| Compound | System | Method | Result |
|---|---|---|---|
| [InCl(OH)(H$_{2}$O)$_{4}$]⁺ cation in water | geometry: octahedral, multiplicity: 1 | ωB97M-V/SMD//B3LYP-D4 with no outer waters | indium–chlorine Wiberg bond order (WBO) 0.71; bond order between indium and coordinated OH⁻ from Wiberg analysis 0.58; WBI_min(In–OH2) 0.25; max. WBI(In–OH2) 0.26 |
| [InCl$_{2}$(H$_{2}$O)$_{4}$]⁺ cation in water | geometry: octahedral, multiplicity: 1 | ωB97M-V/SMD//B3LYP-D4 with no outer waters | indium–chlorine Wiberg bond order (WBO) 0.70; WBI_min(In–OH2) 0.26; max. WBI(In–OH2) 0.27 |